formula	space group	system	theory	remark	surface energy [J/m2]
Mg4SeTe3	P3m1	(11-20) surface, 11.3 Å film	r2SCAN+rVV10	doubtful: it includes the strain energy of another functional's geometry	0.4